Computed values

| Formula | Symmetry | Case | Functional | Remark | Result |
|---|---|---|---|---|---|
| O interstitial at the SiO2/Si0.75Ge0.25(001) interface (Si0.75Ge0.25 strained to Si) | - | in a-SiO2, 1.9 Å from interface 1, nearest neighbours 1 Ge + 2 Si (q = +1) and 2 Si (q = -2) | HISS | one site in one model; one charge is only metastable; its depth differs with its charge; the same calculation in HSE06 missed its lab check | transition level above valence band of Si0.75Ge0.25 (+1/0) -1.55 eV |
| amorphous multicomponent oxide with In, Ga and Zn cations in a mole ratio of 1:2:1 | - | O atom (bonded to 2 Ga and 1 Zn; 3.10 Å from the defect) at interstitial H (charge -1; as H on metal; nearest metals Ga at 1.6 Å, Ga at 2.7 Å, Zn at 2.7 Å, Zn at 3.0 Å and Zn at 3.3 Å) | HSE06 on r2SCAN geometries | such values missed their lab check; a learned potential made the glass; usually not the lowest form at this charge | quadrupole coupling C_Q of ¹⁷O 5.27 MHz |
| Mo at the Σ5 symmetric tilt GB in bcc W with boundary plane (210) and tilt axis [001] | - | occupying W lattice sites, 1.11 solutes per nm² | PBEsol + Landauer transport | the same calculation in r2SCAN missed its lab check on pure metals' clean boundaries; may not be converged | specific resistance added to the clean boundary's 0 fΩ m²; specific resistance 1.33 fΩ m²; mean electron reflection probability 55.5 %; Landauer conductance per area 0.4164 ×10¹⁵ S/m² |
| three-coordinated Si defect (2 × Si, 1 × O neighbors) near the interface of Si(001) with Al2O3 | - | 0.6 Å into the Si from interface 1, the upper (001) face of Si against Al2O3, total charge 0, reaction: among the atoms of Si-H + HCl, a step that breaks Si-H and O-H and forms Si-Cl, Al-O and H-H | RPBE | one path at one site in one model; a more direct path may be much lower; not checked against measurements | forward barrier 0.87 eV |
| reaction Si2H6* → SiH3SiH2* + H* on Si-terminated tetragonal MoSi2(112) precovered with 3.6 (Cp) per nm² | - | A = 1.65 nm² | harmonic transition-state theory on RPBE//rev-vdW-DF2 | the layer rearranges into a higher form than its reference, and a lower one may exist; the search may have missed a lower arrangement of the layer; the reactant is unbound in this method, so this means little | log10 of the forward rate constant in s⁻¹ (200 °C) -4.7; log10 of the forward rate constant in s⁻¹ (300 °C) -1.9; log10 of the forward rate constant in s⁻¹ (400 °C) 0.0 |
| a-In-Ga-O (cation ratio In:Ga = 2:1) | - | In atom (bonded to 5 O; 2.78 Å from the defect) at interstitial H (charge -1; as H on metal; nearest metals Ga at 1.7 Å, In at 2.2 Å, In at 2.8 Å, Ga at 2.9 Å and Ga at 3.1 Å) | HSE06 on r2SCAN geometries | such values missed their lab check, which had only other elements; a learned potential made the glass; the structure isn't a minimum in HSE06; usually not the lowest form at this charge; the sign means little, as η is near 1 | quadrupole coupling C_Q of ¹¹⁵In 247 MHz |
| Ru(acac)2(CO)2 adsorbed on Al-terminated RuAl(100) precovered with 22.3 Ru per nm² | - | 1.61 nm² cell, acac: acetylacetonate | rev-vdW-DF2 | the program warned about an electronic state; the search may have missed a lower arrangement of the layer | net Bader charge on the adsorbate -1.17 e; work function change on adsorption -0.43 eV; highest harmonic wavenumber of the adsorbate 3048 cm-1 |
| amorphous HfO2 with 6.7 F per nm² | - | etch step *HfF5 + *O + HF(g) + HF(g) → *HfF5-F + *O-H + HF(g) (HF splitting its H-F bond over HfF5 and O, with a second HF as the proton's relay), at a site where one Hf atom starts bonded to F at 1.89, F at 2.06, F at 2.09, F at 2.15, F at 2.16, O at 1.96 Å, 1.19 nm² cell | RPBE//r2SCAN+rVV10 | not checked against measurements; one patch of a glass that a learned potential made; one site of one small amorphous model; the barrier may be largely the molecule's release from another site; the surface is metastable, as it has a lower form | reverse barrier (from the adsorbed products) 0.68 eV |
| clean NiAl(110) slab | - | Cl atom (bonded to W, and to Al of the surface; Cl-W 2.47 Å, Cl-surface Al 2.34 Å; one of 2 alike) of intact adsorbed WCl6, coverage 1.08 × 10¹⁴ cm⁻² | r2SCAN ΔSCF on r2SCAN+rVV10 geometries | its lab check passed, but had no case like this; partly dissociated, with a bond stretched by over 18%; may be in another magnetic state; at best metastable, as a reacted form is lower | core-level Cl 2p3/2 binding energy (from the Fermi level, calibrated to one measured line) 198.68 eV |
| Ta(110) with 0.8 F per nm² on its terrace | - | etch step *TaOF + *F → TaOF2(g) (the Ta is an adatom, and takes F from the terrace), 1.23 nm² cell | rev-vdW-DF2//r2SCAN+rVV10 | not checked against measurements; a higher saddle may lie on the way; its electronic state is in doubt; the product is barely a minimum | reverse barrier (from the adsorbed products) 0.04 eV |
| aqueous cleavage of the Si-Si bond of SiH3-SiH3 (a cluster model of silicon) by F⁻ | - | 2 additional explicit H₂O, etchant at 1 mol L⁻¹, associative reaction path | DLPNO-CCSD(T)/CBS//B3LYP-D4 plus ωB97M-V/SMD solvation | this method missed its lab check; no saddle was found, so a constrained structure stands in for it | Gibbs energy of the third transition state relative to the separated reactants (Si-O forms, 25 °C) 75.7 kJ/mol |
| a-Ga-Zn-O (cation ratio Ga:Zn = 2:1) | - | O atom (bonded to 3 Ga; 3.07 Å from the defect) at an O vacancy (charge +2; the missing O was bonded to 2 Ga and 1 Zn; nearest metals Zn at 2.6 Å, Zn at 3.0 Å, Ga at 3.1 Å, Ga at 3.2 Å and Ga at 3.6 Å) | LAK on r2SCAN geometries | such values missed their lab check; a learned potential made the glass | quadrupole coupling C_Q of ¹⁷O 5.61 MHz |
| Ti at the coincidence interface of Ir(111) with TiN(001) | - | one solute atom per 1.02 nm², matched at 16:11 surface cells, rotated by 4.3°, TiN strained by 3.6% and 0.3% | RPBE | the same calculation in r2SCAN missed its lab check; an idealized interface, with no sites tried inside the TiN | Rice-Wang change in the work of separation per solute atom (negative if embrittling) (solute on the Ir fracture surface) -0.11 eV |
| amorphous multicomponent oxide with In, Ga and Zn cations in a mole ratio of 1:3:6 | - | In atom (bonded to 5 O at 2.09 to 2.21 Å), quenched structure 8, no defects | LAK on r2SCAN geometries | such values missed their lab check, which had only other elements; a learned potential made the glass; the sign means little, as η is near 1 | quadrupole coupling C_Q of ¹¹⁵In -192 MHz |
| α-cristobalite SiO2(101) slab with 4.9 single Si–OH groups per square nanometer of surface | - | reaction O-Zr(MeCp)2(OMe)* + NH3 → O-Zr(MeCp)2(NH2)* + MeOH (co-reactant's ligand exchange; following O-H* + Zr(MeCp)2Me(OMe) → O-Zr(MeCp)2(OMe)* + CH4; the grafted Zr is bonded to one O of the surface), simulation cell of area 1.63 nm² | r2SCAN+rVV10 | - | zero-point correction to the activation barrier (from the adsorbed state) 0.01 eV; zero-point correction to the transition-state energy (relative to the separated reactants) 0.09 eV; zero-point correction to the adsorption energy before reaction 0.08 eV; zero-point correction to the reaction energy (from the separated reactants to the separated products) 0.01 eV |
| 4H-SiC | - | C(Si)-F(C) pair, at the h site of Si and the k site of C, spin moment 1 μB in charge state 0 and 0 μB in charge state -1 | r2SCAN | this method missed its lab check | transition level above valence band (0/-1) 2.52 eV; transition level below conduction band (0/-1) 0.09 eV |
| AlN | - | Sb(N) defect, charge -1, spin 1/2, about Cs symmetry, nucleus: Al with 4 N at 1.86 to 1.93 Å and 1 Al at 2.63 Å, 2.63 Å from the atom with the most spin, mean of 2 alike | r2SCAN on HSE06 geometries | the isotropic part lacks core polarization | isotropic ²⁷Al hyperfine coupling a 9.25 MHz; axial ²⁷Al hyperfine coupling b (A∥ = a + 2b) 8.43 MHz |
| insertion reaction IrCl(CO)3 + SiF2 → Ir(SiClF2)(CO)3 in the gas phase | - | - | ωB97X-D3(BJ) | - | Ir-Cl distance (reacting bond in the first reactant) 2.33 Å; Ir-Cl Mayer bond order (reacting bond in the first reactant) 0.75; Hirshfeld charge on the Ir in the first reactant 0.00 e |
| corundum (Al2O3) | - | Ca(Al)-Zn(Al) pair, energetically preferred configuration in each charge state | r2SCAN | the supercell may bias an open shell's anisotropy; not checked against measurements | lowest principal value of the elastic dipole (positive if it expands the crystal) (charge -1, Fermi level at the valence band top) 14.6 eV; middle principal value of the elastic dipole (positive if it expands the crystal) (charge -1, Fermi level at the valence band top) 30.1 eV; highest principal value of the elastic dipole (positive if it expands the crystal) (charge -1, Fermi level at the valence band top) 35.0 eV |
| c-BAs | - | Be(B)-H(i) pair, charge 0, Cs symmetry, local vibrational mode: the 2nd highest of 5, mainly a stretch of As-H | r2SCAN | - | share of the mode's kinetic energy (on the defect's H) 0.91; share of the mode's kinetic energy (on the defect's Be) 0.06; share of the mode's kinetic energy (on an As 1.65 Å from the defect's H) 0.02; angle of the motion from a ⟨110⟩ direction (for the defect's H) 16 degrees |
| Ni_Pt paired with an adjacent V_Se in unsupported monolayer 1T-PtSe2 | - | - | HSE06 | depends on the cell's size; not checked against measurements | binding energy (positive if they attract) (between neutral defects) 0.61 eV |
| a Ga vacancy near the interface of HfO2 on GaN(0001) | - | 6.1 Å into the GaN from interface 1, the Ga face, (0001), of GaN against HfO2, at a site bonded to 4 N | HISS | one site in one model; the defect moves or rebonds away from this site; the same calculation in HSE06 missed its lab check | effective correlation energy U (charge +3) 0.68 eV |
| the aqueous cleavage of the Si-N bond of Si(NH2)(OH)2-NH2 (a cluster model of silicon nitride) by H2F3⁻ | - | 3 further explicit waters, etchant at 1 mol/L, associative path | ωB97M-V/SMD//B3LYP-D4 | this method missed its lab check; ωB97M-V's Si-N barriers are far below those from measured etch rates | gas-phase electronic part of the Gibbs energy barrier at 25 °C -22.4 kJ/mol; continuum solvation part of the Gibbs energy barrier at 25 °C 47.7 kJ/mol; zero-point part of the Gibbs energy barrier at 25 °C 0.6 kJ/mol; thermal enthalpy part of the Gibbs energy barrier at 25 °C -4.1 kJ/mol; entropic (-TΔS) part of the Gibbs energy barrier at 25 °C 11.1 kJ/mol |
| amorphous In-Ga-Zn oxide (In:Ga:Zn = 1:4:1) | - | 48 Ga atoms, defect-free, quenched sample 5 | r2SCAN with semicore states | such values missed their lab check; a learned potential made the glass | mean size of the quadrupole coupling C_Q of ⁷¹Ga (over all) 17.2 MHz; mean size of the quadrupole coupling C_Q of ⁷¹Ga (over the 30 bonded to 4 O) 17.9 MHz; mean size of the quadrupole coupling C_Q of ⁷¹Ga (over the 17 bonded to 5 O) 16.6 MHz |
| Ni2Al3 | P-3m1 | Sc(Ni) defect | r2SCAN | not checked against measurements; may not be converged with the cell's size | solution energy (against bulk Sc and bulk Ni) 3.46 eV |
| diffusion of the pair of substitutional S and a vacancy on Si sites along the (011) twin boundary in MnP-type NiSi | - | - | RPBE | not checked against measurements | segregation energy from the same defect in bulk NiSi (negative if bound) -0.24 eV |
| Ru growth on Ru(0001) by thermal ALD, half-cycle A: Ru(CO)5, half-cycle B: N2O | - | doses: 10 Pa for 2 s then 100 Pa for 10 s, with 5 s purges | a mean-field microkinetic model on rev-vdW-DF2 (worse than guessing on published processes) | this model missed its lab check; the model has no sink for the precursor's carbon, so any that stays limits growth; no sign that the precursor is stable; rests on which adsorbates are assumed to crowd each other | highest temperature of the ALD window (scanned from 50 to 400 °C) 75 °C |
| 2H-WSe2 | P63/mmc | P on Se's site next to a vacancy of W, 2H polytype, at the measured lattice, charge -1, Cs symmetry, local vibrational mode: the 2nd highest of 2 | RPBE | the ground state's spin is unsure | harmonic wavenumber 315 cm-1 |
| amorphous In-Zn oxide (In:Zn = 1:3) | - | O atom (of a hydroxyl; neighbours Zn at 2.04 Å (which has 4 O), Zn at 2.05 Å (4 O), In at 2.21 Å (6 O); H at 1.005 Å; 1.01 Å from the defect) at interstitial H (charge +1; as a hydroxyl; nearest metals Zn at 2.3 Å, Zn at 2.4 Å, In at 2.7 Å, Zn at 2.9 Å and Zn at 3.2 Å) | HSE06 on r2SCAN geometries | such values missed their lab check; a learned potential made the glass; includes a lasting rearrangement of the glass | quadrupole coupling C_Q of ¹⁷O -3.85 MHz; field-gradient asymmetry η 0.53 |
| the aqueous cleavage of the Si-Si bond of SiF3-SiH2SiH3 (a cluster model of silicon) by OH⁻ | - | 3 further explicit waters, etchant at 1 mol/L, associative path | ωB97M-V/SMD//B3LYP-D4 | this method missed its lab check | Gibbs energy of the reactant complex relative to the separated reactants (25 °C) 35.3 kJ/mol; Gibbs energy of the first intermediate relative to the separated reactants (adduct, 25 °C) 18.0 kJ/mol; Gibbs energy of the second intermediate relative to the separated reactants (adduct, 25 °C) -72.8 kJ/mol; Gibbs energy of the third transition state relative to the separated reactants (Si-Si breaks, 25 °C) -11.2 kJ/mol; Gibbs energy of the third intermediate relative to the separated reactants (with the bond broken and a new group on the center, 25 °C) -25.6 kJ/mol; Gibbs energy of the fourth transition state relative to the separated reactants (2 H transfers, 25 °C) -21.4 kJ/mol |
| zinc-blende ZnS | - | P(S) defect, charge +3, C1 symmetry, local vibrational mode: the 3rd highest of 4 found about its light atoms, mostly of atoms other than the defect's P, in a phonon gap | r2SCAN | the defect has a further local mode, which wasn't calculated; the cell may be too small | share of the mode's kinetic energy (on an S 2.19 Å from the defect's P) 0.40; share of the mode's kinetic energy (on an S 2.17 Å from the defect's P) 0.13; share of the mode's kinetic energy (on the defect's P) 0.07; share of the mode's kinetic energy (on a nearby Zn, the higher in share of 2 such) 0.06; share of the mode's kinetic energy (on a nearby Zn, the lower in share of 2 such) 0.04 |
| clean copper (110) surface | - | ordered monolayer of the phosphonic acid C8H19O3P (R-PO(OH)2 → RPO3H* + ½ H2, R = octyl), molecular coverage 3.72 nm⁻², 1 per periodic cell | rev-vdW-DF2 | - | number of gauche bonds in the tails 0 per cell; mean number of bonds to the surface 3 per molecule; mean bond length from the molecule's O to the surface's Cu 2.06 Å |